B2 HfRu (Pm-3m) by rSCAN => D(E) averaged from about 0.2 eV below to about 0.2 eV above E_F 0.201 states/eV per atom, average v_F 7.343 10⁵ m/s
FeCo3Zn4 (P4/mmm, #123), +1.5% (001) biaxial strain by DFT (PBEsol) => D(E) averaged from about 0.2 eV below to about 0.2 eV above E_F 1.367 states/eV per atom, spin polarization near the Fermi level -77.58 %, maximum local spin moment 2.370 μB, total energy per atom referenced to zero strain 1.305 meV per atom, average of the two in-plane principal stresses (tension taken as positive) 1.262 GPa
TiMoGe4 (F222, #22) by DFT (PBEsol) => D(E) averaged from about 0.2 eV below to about 0.2 eV above E_F 0.522 states/eV per atom
Sc4RhAu2Ga (R-3m) by DFT (r2SCAN) => D(E) averaged from about 0.2 eV below to about 0.2 eV above E_F 0.588 states/eV per atom
L12 TiPd3, under biaxial strain of +2.4% in the (111) plane, other dimensions fixed by hybrid DFT (HSE06) (remark: doubtful: the average over energy may be far from the value at the Fermi level itself, and can even change the other way) => D(E) averaged from about 0.2 eV below to about 0.2 eV above E_F 0.338 states/eV per atom, average v_F 2.967 10⁵ m/s
Ni8Ag (I4/mmm, #139) by mBEEF (remark: doubtful: the run may have ended in a false, metastable or unconverged electronic or spin state) => D(E) averaged from about 0.2 eV below to about 0.2 eV above E_F 0.741 states/eV per atom, spin polarization near the Fermi level -61.71 %, maximum local spin moment 0.822 μB
Ni3Fe2Co2 (Imm2, #44) by EV93 => D(E) averaged from about 0.2 eV below to about 0.2 eV above E_F 0.861 states/eV per atom, spin polarization near the Fermi level -66.44 %, maximum local spin moment 2.699 μB
In7Te (Fm-3m), -0.75% uniaxial strain along [110] by DFT (r2SCAN) (remark: doubtful: the k-mesh, or the interpolation on it, may be too coarse) => D(E) averaged from about 0.2 eV below to about 0.2 eV above E_F 0.349 states/eV per atom, total energy per atom referenced to zero strain 0.029 meV per atom, uniaxial stress (+ tensile, − compressive) -0.187 GPa
NbPt2SSe5 (P3m1, #156), at 3 GPa by r2SCAN+rVV10 => D(E) averaged from about 0.2 eV below to about 0.2 eV above E_F 0.310 states/eV per atom
ErAuAg (I4mm, #107) by HISS => D(E) averaged from about 0.2 eV below to about 0.2 eV above E_F 0.284 states/eV per atom, spin polarization near the Fermi level -0.70 %, maximum local spin moment 3.018 μB
LuCoGe3 (I4mm) by DFT (PBEsol) => D(E) averaged from about 0.2 eV below to about 0.2 eV above E_F 0.289 states/eV per atom, Hill shear modulus 43.97 GPa, E_Hill 116.7 GPa, C11 182.3 GPa, C12 73.86 GPa, C13 79.68 GPa
MgScInAl (Pmmm) by AM05 => D(E) averaged from about 0.2 eV below to about 0.2 eV above E_F 0.332 states/eV per atom, average v_F 7.088 10⁵ m/s
Pd3Ag2 (P4/mmm, #123), +2% (001) biaxial strain by r2SCAN+SOC (remark: doubtful) => D(E) averaged from about 0.2 eV below to about 0.2 eV above E_F 0.769 states/eV per atom
Sc4SnSe3 (Cmmm, #65), same cell size and shape as Sc4GeSe3 by optB88-vdW => D(E) averaged from about 0.2 eV below to about 0.2 eV above E_F 0.465 states/eV per atom
PdO2F5 (P1, #1), at 1.5 GPa by r2SCAN+D3(BJ) => D(E) averaged from about 0.2 eV below to about 0.2 eV above E_F 0.681 states/eV per atom
Fe3Ni5 (P4/mmm, #123) by DFT (r2SCAN) => D(E) averaged from about 0.2 eV below to about 0.2 eV above E_F 0.616 states/eV per atom, spin polarization near the Fermi level -57.68 %, maximum local spin moment 2.926 μB